{"formula": "substitutional nitrogen impurity (N_O) in amorphous InGaZnO4", "case": "EF = E_CBM, μ referenced to ½N2 and ½O2", "xc": "HISS", "remark": "a learned potential made the glass; not checked against measurements, and a related check on crystals missed", "root-mean-square deviation of the formation energy from its site average, charge +1 [eV]": 0.45, "root-mean-square deviation of the formation energy from its site average, charge -1 [eV]": 0.22}